SiH2I2* → SiH2I* + I* on Si-terminated CoSi2(111) with 6.3 I nm⁻² preadsorbed, periodic surface cell of 1.12 square nanometres / rev-vdW-DF2 (remark: the layer has a lower arrangement that the search missed; a lower path may have been missed) / transition-state Si–I bond length for the bond being broken: 2.74 Å / imaginary frequency of the transition state (magnitude, rigid slab): 165 cm^-1 / Q_ads^TS (Bader, net): -0.23 e / ZPE correction to the forward barrier: -0.03 eV
SiI* ⟶ I* + Si* dissociation on the Si-terminated (110) facet of Mo5Si3 / rev-vdW-DF2 (remark: an earlier saddle may be higher) / transition-state Si–I bond length for the bond being broken: 3.99 Å / imaginary frequency of the transition state (magnitude, rigid slab): 57 cm^-1 / Q_ads^TS (Bader, net): -0.28 e / ZPE correction to the forward barrier: -0.02 eV